PBEsol gives the (001) surface of C54 TiSi2 [Fddd] (8.5 Å film) an electronic density of states near the Fermi level (within about 0.2 eV) of 0.771 states/eV per atom.
r2SCAN+rVV10 predicts that an AlGaO$_{3}$(010) slab [Cc, monoclinic] (11.2-Å-thick slab) has an IP of 7.40 eV.
PBE gives NbTaLu$_{2}$O$_{8}$ [P2, monoclinic] an electron effective mass m* of 3.86 m_e.
HSE06+D3(BJ) gives Zn$_{3}$Cd$_{2}$Te$_{5}$ [I$\bar{4}$m2, tetragonal] a calculated widest band gap in the vicinity of the Fermi level of 1.877 eV and a calculated E$_{LUMO}$ − E$_{HOMO}$ of 1.877 eV. Measurements on Cd0.4Zn0.6Te (alloy, zinc blende, F-43m) find an optical gap of 1.7 eV (film, direct; thermally evaporated, annealed at 400 C in Ar, UV-VIS-NIR spectroscopy).
SevenNet-l3i5+D3(BJ) (machine-learned potential) predicts that a theta-Al$_{2}$O$_{3}$(001) slab (10.9-Å-thick slab) has a surface energy γ of 1.78 J/m^2. As measured, Al2O3 (phase not stated) has a mean surface energy of 0.905 J/m² (polycrystal).
r2SCAN predicts that B3 BeTe has an a of 5.662 Å. Experiment gives BeTe (F-43m) a = 5.626 Å (sphalerite, 298 K).
LDA predicts that a trigonal NbLiO$_{3}$(11$\bar{2}$0) slab (10.4-Å-thick slab) has a calculated bandgap of 3.00 eV. In experiments on bulk NbLiO3 (R3c), the optical gap is 3.8 eV (single crystal, approximate, absorption edge at 330 nm).
r2SCAN gives ZnMgSn$_{6}$O$_{8}$ [P1, triclinic] a formation enthalpy of -1.48 eV/atom.
LDA gives a LiBSe$_{2}$(11$\bar{2}$0) slab [P3m1, trigonal] (3.5-Å-thick slab) a surface energy γ of -0.01 J/m^2.
r2SCAN predicts that a CrB-type TaB(001) slab (6.3-Å-thick slab) (remark: doubtful: it includes the strain energy of another functional's geometry) has a surface energy γ of 3.60 J/m^2.
PBE gives Zr$_{2}$HfCN$_{2}$ [P3m1, trigonal] (remark: doubtful: it includes the strain energy of another functional's geometry) a formation enthalpy of -1.52 eV/atom.
PBE+D3 predicts that Si$_{2}$Se$_{3}$S [C2, monoclinic] has a directional harmonic mean hole mass ⟨1/m$_{h}$*⟩⁻¹ of 0.893 m_e.
LAK predicts that rhombohedral GeBiSbTe₄ [R3m, No. 160] (remark: doubtful: the gap is so narrow that the bands may be inverted) has a directional harmonic mean hole mass ⟨1/m$_{h}$*⟩⁻¹ of 0.132 m_e.
rev-vdW-DF2 predicts that a Ge dopant on an As site (GeAs) in Al$_{2}$PAs [P$\bar{4}$m2, tetragonal] (site fraction 1/8) has a substitutional energy of 1.97 eV.
PBE predicts that an As dopant on a S site (AsS) in a sheet of Ge$_{4}$Se$_{3}$S (site fraction 1/4) has a calculated widest band gap in the vicinity of the Fermi level of 0.948 eV and a calculated E$_{LUMO}$ − E$_{HOMO}$ of 0.000 eV.
PET-OMat-S (machine-learned potential) gives an InScS$_{3}$(010) slab [Cm, monoclinic] (7.6-Å-thick slab) a surface energy γ of 0.41 J/m^2.